We ran r²SCAN+rVV10 on Cu₈NiPt₃ (#47) (uniaxial [100] strain of +0.75%) and found that its density of electronic states g(E) within roughly 0.4 eV on either side of the Fermi level is 0.549 states/eV per atom.
When AlTa₃C₂ MAX phase (under biaxial strain of -2% in the (0001) plane) is calculated with DFT (PBE), the density of electronic states g(E) within roughly 0.4 eV on either side of the Fermi level is 0.158 states/eV per atom, the strain-induced change in total energy is 17.39 meV per atom and the mean in-plane stress σ_∥ (positive = tensile) is -10.79 GPa.
When ordered WGe₀.₂₅Si₁.₇₅ (#38) (under 2 GPa) is calculated with r2SCAN meta-GGA, the density of electronic states g(E) within roughly 0.4 eV on either side of the Fermi level is 0.103 states/eV per atom.
When Co₃PtPd₂O₆ (#12) (under biaxial strain of +1.5% in the (010) plane) is calculated with DFT (PBEsol), the density of electronic states g(E) within roughly 0.4 eV on either side of the Fermi level is 0.337 states/eV per atom, the strain-induced change in total energy is 6.761 meV per atom and the mean in-plane stress σ_∥ (positive = tensile) is 7.099 GPa.
We ran PBE+D3(BJ) on HfTi4Se10 (P-3m1) (+2.4% biaxial strain in the (0001) plane) and found that its density of electronic states g(E) within roughly 0.4 eV on either side of the Fermi level is 0.295 states/eV per atom, its strain-induced change in total energy is 9.483 meV per atom and its mean in-plane stress σ_∥ (positive = tensile) is 2.994 GPa.
When VMg₇ (#139) is calculated with DFT-LDA, the density of electronic states g(E) within roughly 0.4 eV on either side of the Fermi level is 0.514 states/eV per atom and the maximum local spin moment is 3.301 Bohr magnetons.
When Co₆MgGe₃Si₃ (#187) is calculated with optB88-vdW, the density of electronic states g(E) within roughly 0.4 eV on either side of the Fermi level is 0.522 states/eV per atom.
When Co₉NbTaTi (#38) (uniaxial [100] strain of -1%) is calculated with DFT (PBE) (remark: doubtful: the cells may be in different spin or electronic states, so their differences needn't come from the stated change), the density of electronic states g(E) within roughly 0.4 eV on either side of the Fermi level is 1.192 states/eV per atom, the maximum local spin moment is 0.000 Bohr magnetons, the strain-induced change in total energy is -5.485 meV per atom and the axial stress under uniaxial loading (tensile positive) is -1.832 GPa.
When Ir₂RuTiO₈ (#35) (uniaxial [010] strain of +0.8%) is calculated with DFT (PBE), the density of electronic states g(E) within roughly 0.4 eV on either side of the Fermi level is 0.503 states/eV per atom, the strain-induced change in total energy is 0.745 meV per atom and the axial stress under uniaxial loading (tensile positive) is 2.953 GPa.
We ran DFT (PBEsol) on Ga4Al4N3As5 (Pm) and found that its density of electronic states g(E) within roughly 0.4 eV on either side of the Fermi level is 0.086 states/eV per atom.
We ran SCAN on NbTi₃O₈ (#115) and found that its density of electronic states g(E) within roughly 0.4 eV on either side of the Fermi level is 0.353 states/eV per atom, its spin polarization near the Fermi level is 74.13 % and its maximum local spin moment is 0.422 Bohr magnetons.
When spinel Rh₂CuSe₄ (under 15 GPa) is calculated with DFT (PBEsol), the density of electronic states g(E) within roughly 0.4 eV on either side of the Fermi level is 0.400 states/eV per atom.
We ran WC on Al₄In₂PAs₅ (#156) (under +5.4% shear between [11̄00] and [112̄0]) and found that its density of electronic states g(E) within roughly 0.4 eV on either side of the Fermi level is 0.307 states/eV per atom.
We ran DFT (PBEsol) on PdCrOSe (#6) and found that its density of electronic states g(E) within roughly 0.4 eV on either side of the Fermi level is 0.609 states/eV per atom and its maximum local spin moment is 1.877 Bohr magnetons.
When WSiC2 (Pm) (+0.5% uniaxial strain along [010]) is calculated with r2SCAN meta-GGA, the density of electronic states g(E) within roughly 0.4 eV on either side of the Fermi level is 0.318 states/eV per atom, the strain-induced change in total energy is 0.257 meV per atom and the axial stress under uniaxial loading (tensile positive) is 1.623 GPa.
We ran r2SCAN meta-GGA on TaVC2 (P-6) (on the lattice of TaNbC2) and found that its density of electronic states g(E) within roughly 0.4 eV on either side of the Fermi level is 0.502 states/eV per atom.
When Ni₂CoRuSi₈ (#166) (under biaxial strain of +2.4% in the (112̄0) plane) is calculated with DFT (PBE), the density of electronic states g(E) within roughly 0.4 eV on either side of the Fermi level is 0.299 states/eV per atom, the strain-induced change in total energy is 10.45 meV per atom and the mean in-plane stress σ_∥ (positive = tensile) is 4.830 GPa.
We ran r2SCAN meta-GGA on MoW₂TaS₈ (#156) and found that its density of electronic states g(E) within roughly 0.4 eV on either side of the Fermi level is 0.165 states/eV per atom.
When ordered Hf₀.₅Ti₀.₅N (#123) is calculated with DFT (PBEsol), the density of electronic states g(E) within roughly 0.4 eV on either side of the Fermi level is 0.371 states/eV per atom.
When Ga₄Fe₆Li (#166) (-4.5% (0001) biaxial strain, out-of-plane dimension fixed) is calculated with PW91, the density of electronic states g(E) within roughly 0.4 eV on either side of the Fermi level is 0.559 states/eV per atom, the spin polarization near the Fermi level is -16.51 % and the maximum local spin moment is 1.863 Bohr magnetons.
We ran DFT (PBEsol) on Hf₇CN₆ (#166) (under biaxial strain of -2% in the (0001) plane) and found that its density of electronic states g(E) within roughly 0.4 eV on either side of the Fermi level is 0.266 states/eV per atom, its strain-induced change in total energy is 14.67 meV per atom and its mean in-plane stress σ_∥ (positive = tensile) is -10.57 GPa.
We ran DFT (PBEsol) on SnGeSi₅C₅ (#8) (under biaxial strain of -2% in the (001) plane) and found that its density of electronic states g(E) within roughly 0.4 eV on either side of the Fermi level is 0.145 states/eV per atom, its strain-induced change in total energy is 8.200 meV per atom and its mean in-plane stress σ_∥ (positive = tensile) is -4.053 GPa.
We ran DFT (PBEsol) on Au₂S₃I (#166) and found that its density of electronic states g(E) within roughly 0.4 eV on either side of the Fermi level is 0.569 states/eV per atom.
When Al₉NbTaTi (#42) is calculated with r2SCAN meta-GGA, the density of electronic states g(E) within roughly 0.4 eV on either side of the Fermi level is 0.257 states/eV per atom.